Calculated properties

crystal & case & method & remark & result \\
\hline
H-covered Si(001)-2×1, strained by −1.5% in its plane & neutral Bi atom on Si's site, 2.29 nm² cell & HSE06-D3(BJ)//r²SCAN+rVV10 & r2SCAN+rVV10 missed its lab check; its electronic state is in doubt; the dopant has lost some of that site's bonds & ΔE(9→top), negative when favorable -0.25 eV \\
Br-covered Si(001)-2×1 & neutral In atom on Si's site, 2.36 nm² cell & rev-vdW-DF2//r²SCAN+rVV10 & r2SCAN+rVV10 missed its lab check & ΔE(9→top), negative when favorable -0.72 eV; energy change on moving the atom from the ninth to the second layer -0.22 eV; energy of the atom in the third layer between the dimer rows relative to the ninth layer -0.31 eV; ΔE_seg (L9 → L3, sub-dimer-row site), <0 favourable 0.04 eV; fourth-layer segregation energy between the dimer rows, referenced to the ninth layer, negative if favourable -0.26 eV; ΔE(9→4) under a dimer row, negative when favorable 0.12 eV \\